formula, space group, case, method, result
GeNi3Pd3Si2, P-6, biaxially strained by +0.5% in the (0001) plane, SevenNet-l3i5 (machine-learned potential), mean atomic volume 13.1 Å3/atom
ordered Sn0.5Ge0.5Se2, P-3m1, "+2% biaxial strain in (0001), no Poisson relaxation", DFT-LDA, calculated band-gap energy 0.00 eV
ordered AlP0.5As0.5, P3m1, -, HSE06@PBE, "calculated direct gap Eg,dir 2.538 eV"
Co3Cu, P-6m2, -, PET-OMat-S (machine-learned potential), c44 60.57 GPa; ν_VRH 0.306; polycrystalline P-wave velocity 5.510 km s⁻¹; vt (polycrystal) 2.911 km s⁻¹; θD from elastic constants 434.6 K